{"formula": "ordered Mg0.5Cd0.5Se", "sg": "R3m", "xc": "PET-MAD-S 1.6 (machine-learned potential)", "enthalpy of formation [eV/atom]": -1.1}
{"formula": "wurtzite CuH", "case": "(10-10) slab, 12.2 Å thick", "xc": "HSE03", "theoretical E_g [eV]": 1.2}